Cs₃PdF₅ (#127) | r2SCAN | volume: 22.9 Å³/atom
InAlB2N4 (R3m) | PET-MAD-S 1.6 (machine-learned potential) | volume: 9.3 Å³/atom
NbTaV₂Si₄ (#47) | WC | volume: 14.2 Å³/atom
ScGaP₂ (#156), at 6 gigapascals | MACE-MPA-0 (machine-learned potential) | volume: 21.7 Å³/atom